Calculated properties

PtTbGe (space group Imm2) / PBE (remark: 4f moments left out) / magnetization M 0.00 μ_B/atom
Sn<sub>3</sub>PbPd<sub>2</sub> (space group P-4m2) / r2SCAN / magnetization M 0.00 μ_B/atom
NaBaSb (space group P63/mmc) / r2SCAN / magnetization M 0.00 μ_B/atom
ScCaNaF<sub>6</sub> (space group C2/c) / r2SCAN / magnetization M 0.00 μ_B/atom